Simulation summary

| crystal | theory | remark | result |
|---|---|---|---|
| a-Si₃₅.₆Ca₄.₄O₂₈.₈N₃₁.₂ | r2SCAN+rVV10 | a learned potential made the glass | constant-volume specific heat (harmonic approximation, 100 K) 0.209 J g⁻¹ K⁻¹; constant-volume specific heat (harmonic approximation, 150 K) 0.359 J g⁻¹ K⁻¹; constant-volume specific heat (harmonic approximation, 200 K) 0.493 J g⁻¹ K⁻¹; constant-volume specific heat (harmonic approximation, 250 K) 0.607 J g⁻¹ K⁻¹; constant-volume specific heat (harmonic approximation, 300 K) 0.703 J g⁻¹ K⁻¹; constant-volume specific heat (harmonic approximation, 400 K) 0.848 J g⁻¹ K⁻¹ |
| amorphous germanium-antimony-tellurium-selenium (27 at.% Ge, 10 at.% Sb, 29 at.% Te and 34 at.% Se) | r2SCAN+rVV10 | a learned potential made the glass | constant-volume specific heat (harmonic approximation, 100 K) 0.195 J g⁻¹ K⁻¹; constant-volume specific heat (harmonic approximation, 150 K) 0.225 J g⁻¹ K⁻¹; constant-volume specific heat (harmonic approximation, 200 K) 0.239 J g⁻¹ K⁻¹; constant-volume specific heat (harmonic approximation, 250 K) 0.246 J g⁻¹ K⁻¹; constant-volume specific heat (harmonic approximation, 300 K) 0.250 J g⁻¹ K⁻¹; constant-volume specific heat (harmonic approximation, 400 K) 0.255 J g⁻¹ K⁻¹ |
| amorphous Ga64In36 oxide | r2SCAN+rVV10 | a learned potential made the glass | constant-volume specific heat (harmonic approximation, 500 K) 0.507 J g⁻¹ K⁻¹; constant-volume specific heat (harmonic approximation, 600 K) 0.524 J g⁻¹ K⁻¹ |
| iron-cobalt-tantalum-niobium amorphous alloy (44 at.% Fe, 27 at.% Co, 17 at.% Ta and 12 at.% Nb) | r²SCAN | a learned potential made the glass | constant-volume specific heat (harmonic approximation, 500 K) 0.295 J g⁻¹ K⁻¹; constant-volume specific heat (harmonic approximation, 600 K) 0.297 J g⁻¹ K⁻¹ |
| a-Si₁₈.₉La₁₄.₈Zr₄.₂O₄₉.₇N₁₂.₄ | r2SCAN+rVV10 | a learned potential made the glass | constant-volume specific heat (harmonic approximation, 500 K) 0.538 J g⁻¹ K⁻¹; constant-volume specific heat (harmonic approximation, 600 K) 0.563 J g⁻¹ K⁻¹ |
| amorphous Al72Hf12Zr9Y7 oxide | r2SCAN+rVV10 | a learned potential made the glass | constant-volume specific heat (harmonic approximation, 100 K) 0.177 J g⁻¹ K⁻¹; constant-volume specific heat (harmonic approximation, 150 K) 0.296 J g⁻¹ K⁻¹; constant-volume specific heat (harmonic approximation, 200 K) 0.400 J g⁻¹ K⁻¹; constant-volume specific heat (harmonic approximation, 250 K) 0.482 J g⁻¹ K⁻¹; constant-volume specific heat (harmonic approximation, 300 K) 0.547 J g⁻¹ K⁻¹; constant-volume specific heat (harmonic approximation, 400 K) 0.633 J g⁻¹ K⁻¹ |
| a-Si₁₉.₅B₁₆.₆O₆₃.₉ | r2SCAN+rVV10 | a learned potential made the glass | constant-volume specific heat (harmonic approximation, 500 K) 1.06 J g⁻¹ K⁻¹; constant-volume specific heat (harmonic approximation, 600 K) 1.14 J g⁻¹ K⁻¹ |
| amorphous Ge25Si11Se64 | r2SCAN+rVV10 | a learned potential made the glass | constant-volume specific heat (harmonic approximation, 500 K) 0.337 J g⁻¹ K⁻¹; constant-volume specific heat (harmonic approximation, 600 K) 0.340 J g⁻¹ K⁻¹ |
| iron-cobalt-zirconium-boron amorphous alloy (45 at.% Fe, 28 at.% Co, 12 at.% Zr and 15 at.% B) | r²SCAN | a learned potential made the glass | constant-volume specific heat (harmonic approximation, 500 K) 0.439 J g⁻¹ K⁻¹; constant-volume specific heat (harmonic approximation, 600 K) 0.446 J g⁻¹ K⁻¹ |
| a-C:H (19 at.% H, mass density 3.125 g cm⁻³) | r2SCAN+rVV10 | a learned potential made the glass; the glass is under strong stress | constant-volume specific heat (harmonic approximation, 500 K) 1.26 J g⁻¹ K⁻¹; constant-volume specific heat (harmonic approximation, 600 K) 1.49 J g⁻¹ K⁻¹ |
| amorphous Ba34Zr8Te58 oxide | r2SCAN+rVV10 | a learned potential made the glass | constant-volume specific heat (harmonic approximation, 500 K) 0.392 J g⁻¹ K⁻¹; constant-volume specific heat (harmonic approximation, 600 K) 0.402 J g⁻¹ K⁻¹ |
| a-Si₃₉.₂B₂.₅O₁₀.₅N₄₇.₈ | r2SCAN+rVV10 | a learned potential made the glass | constant-volume specific heat (harmonic approximation, 100 K) 0.165 J g⁻¹ K⁻¹; constant-volume specific heat (harmonic approximation, 150 K) 0.316 J g⁻¹ K⁻¹; constant-volume specific heat (harmonic approximation, 200 K) 0.459 J g⁻¹ K⁻¹; constant-volume specific heat (harmonic approximation, 250 K) 0.586 J g⁻¹ K⁻¹; constant-volume specific heat (harmonic approximation, 300 K) 0.694 J g⁻¹ K⁻¹; constant-volume specific heat (harmonic approximation, 400 K) 0.859 J g⁻¹ K⁻¹ |
| amorphous Mo77Si23 | r²SCAN | a learned potential made the glass | constant-volume specific heat (harmonic approximation, 100 K) 0.168 J g⁻¹ K⁻¹; constant-volume specific heat (harmonic approximation, 150 K) 0.224 J g⁻¹ K⁻¹; constant-volume specific heat (harmonic approximation, 200 K) 0.254 J g⁻¹ K⁻¹; constant-volume specific heat (harmonic approximation, 250 K) 0.272 J g⁻¹ K⁻¹; constant-volume specific heat (harmonic approximation, 300 K) 0.282 J g⁻¹ K⁻¹; constant-volume specific heat (harmonic approximation, 400 K) 0.294 J g⁻¹ K⁻¹ |
| amorphous germanium-antimony-tellurium-sulfur (28 at.% Ge, 36 at.% Sb, 17 at.% Te and 19 at.% S) | r2SCAN+rVV10 | a learned potential made the glass | constant-volume specific heat (harmonic approximation, 100 K) 0.195 J g⁻¹ K⁻¹; constant-volume specific heat (harmonic approximation, 150 K) 0.228 J g⁻¹ K⁻¹; constant-volume specific heat (harmonic approximation, 200 K) 0.244 J g⁻¹ K⁻¹; constant-volume specific heat (harmonic approximation, 250 K) 0.253 J g⁻¹ K⁻¹; constant-volume specific heat (harmonic approximation, 300 K) 0.258 J g⁻¹ K⁻¹; constant-volume specific heat (harmonic approximation, 400 K) 0.264 J g⁻¹ K⁻¹ |
| amorphous Mo72Ti16Si12 | r²SCAN | a learned potential made the glass | constant-volume specific heat (harmonic approximation, 100 K) 0.178 J g⁻¹ K⁻¹; constant-volume specific heat (harmonic approximation, 150 K) 0.234 J g⁻¹ K⁻¹; constant-volume specific heat (harmonic approximation, 200 K) 0.262 J g⁻¹ K⁻¹; constant-volume specific heat (harmonic approximation, 250 K) 0.278 J g⁻¹ K⁻¹; constant-volume specific heat (harmonic approximation, 300 K) 0.287 J g⁻¹ K⁻¹; constant-volume specific heat (harmonic approximation, 400 K) 0.297 J g⁻¹ K⁻¹ |
| amorphous germanium-selenium-sulfur (40 at.% Ge, 39 at.% Se and 21 at.% S) | r2SCAN+rVV10 | a learned potential made the glass | constant-volume specific heat (harmonic approximation, 500 K) 0.365 J g⁻¹ K⁻¹; constant-volume specific heat (harmonic approximation, 600 K) 0.368 J g⁻¹ K⁻¹ |
| tungsten-aluminum-niobium amorphous alloy (76 at.% W, 18 at.% Al and 6 at.% Nb) | r²SCAN | a learned potential made the glass; some cells are partly ordered | constant-volume specific heat (harmonic approximation, 100 K) 0.107 J g⁻¹ K⁻¹; constant-volume specific heat (harmonic approximation, 150 K) 0.132 J g⁻¹ K⁻¹; constant-volume specific heat (harmonic approximation, 200 K) 0.145 J g⁻¹ K⁻¹; constant-volume specific heat (harmonic approximation, 250 K) 0.152 J g⁻¹ K⁻¹; constant-volume specific heat (harmonic approximation, 300 K) 0.156 J g⁻¹ K⁻¹; constant-volume specific heat (harmonic approximation, 400 K) 0.160 J g⁻¹ K⁻¹ |
| iron-nickel-tantalum-boron amorphous alloy (64 at.% Fe, 18 at.% Ni, 8 at.% Ta and 10 at.% B) | r²SCAN | a learned potential made the glass | constant-volume specific heat (harmonic approximation, 500 K) 0.387 J g⁻¹ K⁻¹; constant-volume specific heat (harmonic approximation, 600 K) 0.392 J g⁻¹ K⁻¹ |
| a-Si₂₄.₆B₅.₃La₅.₃O₆₄.₉ | r2SCAN+rVV10 | a learned potential made the glass | constant-volume specific heat (harmonic approximation, 100 K) 0.235 J g⁻¹ K⁻¹; constant-volume specific heat (harmonic approximation, 150 K) 0.355 J g⁻¹ K⁻¹; constant-volume specific heat (harmonic approximation, 200 K) 0.454 J g⁻¹ K⁻¹; constant-volume specific heat (harmonic approximation, 250 K) 0.536 J g⁻¹ K⁻¹; constant-volume specific heat (harmonic approximation, 300 K) 0.605 J g⁻¹ K⁻¹; constant-volume specific heat (harmonic approximation, 400 K) 0.711 J g⁻¹ K⁻¹ |
| tungsten-zirconium-tantalum amorphous alloy (60 at.% W, 26 at.% Zr and 14 at.% Ta) | r²SCAN | a learned potential made the glass | constant-volume specific heat (harmonic approximation, 500 K) 0.154 J g⁻¹ K⁻¹; constant-volume specific heat (harmonic approximation, 600 K) 0.155 J g⁻¹ K⁻¹ |
| a-La₁₆.₉Hf₁₄Si₅.₉O₅₉.₄N₃.₈ | r2SCAN+rVV10 | a learned potential made the glass | constant-volume specific heat (harmonic approximation, 500 K) 0.371 J g⁻¹ K⁻¹; constant-volume specific heat (harmonic approximation, 600 K) 0.383 J g⁻¹ K⁻¹ |
| a-Al₂₃.₃Sr₈.₈Hf₈O₅₉.₈ | r2SCAN+rVV10 | a learned potential made the glass | constant-volume specific heat (harmonic approximation, 100 K) 0.184 J g⁻¹ K⁻¹; constant-volume specific heat (harmonic approximation, 150 K) 0.279 J g⁻¹ K⁻¹; constant-volume specific heat (harmonic approximation, 200 K) 0.357 J g⁻¹ K⁻¹; constant-volume specific heat (harmonic approximation, 250 K) 0.418 J g⁻¹ K⁻¹; constant-volume specific heat (harmonic approximation, 300 K) 0.466 J g⁻¹ K⁻¹; constant-volume specific heat (harmonic approximation, 400 K) 0.530 J g⁻¹ K⁻¹ |
| amorphous Ge6S57Se37 | r2SCAN+rVV10 | a learned potential made the glass | constant-volume specific heat (harmonic approximation, 500 K) 0.463 J g⁻¹ K⁻¹; constant-volume specific heat (harmonic approximation, 600 K) 0.468 J g⁻¹ K⁻¹ |
| a-La₁₅.₃Al₁₄.₆Ge₈.₄O₆₁.₇ | r2SCAN+rVV10 | a learned potential made the glass | constant-volume specific heat (harmonic approximation, 500 K) 0.532 J g⁻¹ K⁻¹; constant-volume specific heat (harmonic approximation, 600 K) 0.552 J g⁻¹ K⁻¹ |